First-principles data

K2TlAsCl6 (R3) was studied in DFT (PBEsol), where its static dielectric constant κ equals 23.

AuS2Sc (P3m1, #156) was studied in HISS+SOC (remark: doubtful), where its hole conductivity effective mass (directional harmonic mean) equals 0.871 m0.

AgCu2Pt (Cmmm, #65) was studied in OFR2, where its formation energy from the elements equals -0.1 eV/atom.

Within optB88-vdW, TaW3 (P2/m, #10) is found to have a mean atomic volume of 17 Å³/atom.